Simulation summary

According to G0W0@ωB97X-D3(BJ)//ωB97X-D3(BJ), gaseous GaCl2(NEtMe) (name: dichloro(ethylmethylamido)gallium) (remark: not checked against measurements) has an ionization energy of occupied level 2, counted from the highest, degenerate levels grouped of 11.7 eV, an ionization energy of occupied level 3, counted from the highest, degenerate levels grouped of 11.8 eV, an ionization energy of occupied level 4, counted from the highest, degenerate levels grouped of 12.4 eV, an ionization energy of occupied level 5, counted from the highest, degenerate levels grouped of 12.4 eV, an ionization energy of occupied level 6, counted from the highest, degenerate levels grouped of 12.9 eV and an ionization energy of occupied level 7, counted from the highest, degenerate levels grouped of 13.0 eV.

At the G0W0@ωB97X-D3(BJ)//ωB97X-D3(BJ) level, gaseous InF3(py) (name: trifluoro(pyridine)indium) (remark: not checked against measurements) shows an ionization energy of occupied level 2, counted from the highest, degenerate levels grouped of 12.2 eV, an ionization energy of occupied level 3, counted from the highest, degenerate levels grouped of 12.2 eV, an ionization energy of occupied level 4, counted from the highest, degenerate levels grouped of 12.8 eV, an ionization energy of occupied level 5, counted from the highest, degenerate levels grouped of 13.1 eV, an ionization energy of occupied level 6, counted from the highest, degenerate levels grouped of 13.5 eV and an ionization energy of occupied level 7, counted from the highest, degenerate levels grouped of 13.8 eV.

According to G0W0@ωB97X-D3(BJ)//ωB97X-D3(BJ), gaseous BiMe3 (name: trimethylbismuth) (remark: not checked against measurements) has an ionization energy of occupied level 2, counted from the highest, degenerate levels grouped of 10.0 eV, an ionization energy of occupied level 3, counted from the highest, degenerate levels grouped of 13.7 eV, an ionization energy of occupied level 4, counted from the highest, degenerate levels grouped of 14.2 eV, an ionization energy of occupied level 5, counted from the highest, degenerate levels grouped of 17.3 eV, an ionization energy of occupied level 6, counted from the highest, degenerate levels grouped of 21.7 eV and an ionization energy of occupied level 7, counted from the highest, degenerate levels grouped of 22.8 eV.